DFT results

3C-SiC, -2% biaxial strain in the (111) plane by GFN1-xTB (tight binding) => energy relative to the unstrained cell 14.36 meV/atom, mean in-plane stress, positive in tension -10.52 GPa
SnSeN2S in I-4m2, tetragonal, +2% uniaxial strain along [110] by DFT (PBEsol) => energy relative to the unstrained cell 2.043 meV/atom, uniaxial stress, positive in tension 2.333 GPa
α-Ga2O3 in R-3c, rhombohedral, +2% biaxial strain in the (0001) plane by PET-OMat-S (machine-learned potential) => energy relative to the unstrained cell 10.22 meV/atom, mean in-plane stress, positive in tension 7.898 GPa
Hf2ZrTiO8 in P-4m2, tetragonal, +0.8% biaxial strain in the (001) plane by DFT (LDA) => energy relative to the unstrained cell 1.450 meV/atom, mean in-plane stress, positive in tension 2.373 GPa